DFT results

- BaN2O4SrTa2 (I4mm, no. 107): AM05 (remark: doubtful: it includes the strain energy of another functional's geometry) enthalpy of mixing ΔH_mix from the P4mm end members SrTaNO2 and BaTaNO2 3.885 meV atom⁻¹